First-principles data

DFT (PBEsol) predicts that Mo substituting for Ti (site 1 of 2) in D024 TiPt3 (P63/mmc) (1 in 8) has a D(E) averaged from about 0.4 eV below to about 0.4 eV above EF of 0.635 states/eV per atom.

DFT (r2SCAN) predicts that the point defect Mo(Cr) in Al5Cr (C2/c, No. 15) (on 1 of 6 sublattice sites) (remark: doubtful: it includes the strain energy of another functional's geometry) has a ΔE_sub of -1.15 eV.

vdW-DF-C09 predicts that KAgO2 (P2/m) has an average volume per atom of 15.5 Å^3/atom.

PET-OMAD-S (machine-learned potential) gives Cd3MgS2Se4Zn2 (Cm, No. 8) an E_form of -0.75 eV/atom.

DFT (PBEsol) predicts that Hf4P5 (I4/m) has an E_form of -1.12 eV/atom.

DFT (PBEsol) predicts that Co4CuPt2 (R-3m, No. 166) has an E_form of 0.08 eV/atom.

hybrid DFT (HSE06) gives the point defect Au(Cu) in B2CuO5Ra (C2, No. 5) (on 1 of 6 sublattice sites) (remark: doubtful) a computed widest band gap in the vicinity of the Fermi level of 2.300 eV.

MACE-MPA-0 (machine-learned potential) predicts that a (10-10) slab of Ga2Ni3Sc (P6_3/mmc, No. 194) (10.5 Å thin film) has a surface formation energy of 1.65 J/m^2.